We ran r²SCAN on Mg2CdO3 in P-3m1 and found that its elastic constant C33 is 324.0 GPa, its elastic constant C44 is 80.67 GPa, its Poisson's ratio (Hill average) is 0.260, its longitudinal speed of sound in a polycrystal is 7.168 km/s, its transverse speed of sound in a polycrystal is 4.080 km/s and its elastic Debye temperature is 615.7 K. We ran QSGW on Cl4InK in I-4, No. 82 and found that its calculated smallest direct gap is 7.460 eV. When LaBiO2Se in P21/m (+3% uniaxial strain along [001]) is calculated with r²SCAN, the static permittivity is 32.9. We ran HSE12s on Co2MnSn in Fm-3m, No. 225 (shear strain of +3.38% between the [110] and [001] directions) (remark: doubtful) and found that its lowest optical phonon at the zone centre (negative if imaginary) is 148.1 cm⁻¹. When AgAlHfPd in F-43m, No. 216 (P = 5 GPa) is calculated with HSE, the density of states within about 0.2 eV of the Fermi level is 0.281 states/eV per atom and the mean Fermi velocity is 6.550 10⁵ m/s. We ran r²SCAN+rVV10 on LuMgNi2P2 in P-3m1, No. 164 (using the MgLaNi2P2 cell parameters) and found that its calculated band gap is 0.00 eV. We ran WC on CdHg3Se4 in I-42m, No. 121 (remark: doubtful: it includes the strain energy of another functional's geometry) and found that its energy of formation is -0.30 eV/atom. We ran GGA-PBEsol on Mg2STe in I-42d and found that its volume is 27.4 Å³/atom. We ran Stillinger-Weber (force field) on CdSe3Te3Zn5 in P3m1, No. 156 (remark: without LO-TO splitting) and found that its top optical phonon is 316 cm-1. When GaHfMn in I4mm, No. 107 is calculated with HSE, the volume is 15.5 Å³/atom. We ran GGA-PBEsol on CoIr3Sc6Sn2 in I4mm, No. 107 and found that its density is 8.764 g/cm³, its mean distance to the nearest neighbour is 2.787 Å, its lattice constant a is 4.398 Å, its lattice constant c is 22.39 Å, its mean distance from Ir to its 13 nearest neighbours is 2.904 Å and its mean distance from Co to its 13 nearest neighbours is 2.888 Å. When MoPt5 in Cmmm, No. 65 is calculated with r²SCAN, the density is 19.43 g/cm³, the mean distance to the nearest neighbour is 2.731 Å, the lattice constant a is 3.902 Å, the lattice constant b is 11.87 Å, the lattice constant c is 3.953 Å and the mean distance from the Mo site to its 12 nearest neighbours is 2.755 Å. We ran r²SCAN on Ni7Ag in Fm-3m and found that its energy of formation is 0.18 eV/atom. When Ga2SiO5 in Pnnm is calculated with r²SCAN, the mean electronic relative permittivity is 3.041 and the long-wavelength refractive index (mean over directions) is 1.744. We ran GGA-PBEsol on LiNaO4Se in I-4, No. 82 and found that its energy of formation is -1.43 eV/atom. We ran r²SCAN on Ag3Se2TaTe2 in Cmm2, No. 35 and found that its lattice constant a is 8.691 Å, its lattice constant b is 9.234 Å, its lattice constant c is 6.324 Å, its density is 6.005 g/cm³ and its mean distance to the nearest neighbour is 2.587 Å. We ran GGA-PBEsol on AuReO4 in I-4 (remark: without LO-TO splitting) and found that its top optical phonon is 914 cm-1. When AlMnRuW in F-43m, No. 216 is calculated with MACE-MPA-0 (machine-learned potential), the bulk modulus is 248 GPa. We ran GGA-PBEsol on Al2SSe3Sn2 in Fmm2, No. 42 and found that its lowest optical phonon at the zone centre (negative if imaginary) is 50.62 cm⁻¹. Experiment gives unstrained SrIn2O4 (tunnel structure, Pnma) a band gap of 3.6 eV. When CaFe2O4-type strontium indate ((001)-plane biaxial strain: +1.6%) is calculated with r²SCAN, the calculated smallest direct gap is 2.498 eV. We ran r²SCAN+SOC on Ca2Te3Zn in P6322, No. 182 and found that its volume is 30.0 Å³/atom. When AlGaN2 in Cm, No. 8 ([100] axis strained uniaxially by +1.5%) is calculated with DD-r²SCANH, the calculated smallest direct gap is 4.932 eV. We ran r²SCAN on Pt2Mo-type MoNi2 in Immm (-3% biaxial strain in the (001) plane) (remark: without LO-TO splitting) and found that its top optical phonon is 285 cm-1. When MoWNb2S4Se4 in Pmm2 is calculated with rVV10, the density of states within about 0.4 eV of the Fermi level is 0.514 states/eV per atom and the highest zone-centre vibration of the computed cell is 375.9 cm⁻¹. When Ag2GeO3 (silver metagermanate) in Cc, No. 9 is calculated with GGA-PBEsol, the calculated smallest direct gap is 0.756 eV. Experimentally, Ca2LaNbO6 (P21/c) has a static permittivity of 23 (ceramic, at microwave frequency). When Ca2LaNbO6 in R3, No. 146 is calculated with r²SCAN, the static permittivity is 21.1. When TaPt6Si4 in P-6m2 is calculated with r²SCAN+SOC, the calculated band gap is 0.00 eV. When Cl3Cs2Tl in Immm, No. 71 ((001)-plane biaxial strain: +1.5%) is calculated with HSE, the lowest optical phonon at the zone centre (negative if imaginary) is -51.87 cm⁻¹. We ran GGA-PBEsol on BeMgGeTe4 in I-4 and found that its bulk modulus is 33 GPa. When Be2Mg2Se3Te in R3m, No. 160 is calculated with PBEsol+D3(BJ)+U, the hole mass (harmonic mean over directions) is 0.379 m_e. When RuRh2Pt in I-4m2 is calculated with GGA-PBEsol, the elastic constant C13 is 221.1 GPa, the elastic constant C33 is 481.1 GPa, the elastic constant C44 is 219.6 GPa, the Drude plasma energy (mean over directions) is 7.657 eV, the Drude plasma energy (in the basal plane) is 7.985 eV and the Drude plasma energy (along c) is 6.954 eV. We ran rSCAN on Y2C in P63/mmc (remark: doubtful: it includes the strain energy of another functional's geometry) and found that its energy relative to the R-3m structure is 32.84 meV/atom.